Calculated properties

| compound | symmetry | functional | result |
|---|---|---|---|
| WSe2, doped with 10^19.6 cm⁻³ Nb, grown at 600 °C with anion share 0 | - | r²SCAN | log10 of the hole concentration in cm⁻³ 19.60; thermal ionisation energy of the acceptor 0.0823 eV; solid solubility as log10(atoms/cm³) 20.54; chemical potential excess over saturation -0.362 eV |
| tetragonal RbI₂ | P4/mmm | r²SCAN+rVV10 | net magnetic moment μ 0.00 μB/atom |
| monoclinic Ca₃Mg₂Sb₂Te₂ | C2/c | DFT-r2SCAN | V/N 31.2 Å³ per atom |
| (010)-oriented GdFeO3-type NaPaO₃ surface | - | r²SCAN+rVV10 | VBM depth below vacuum 5.05 eV |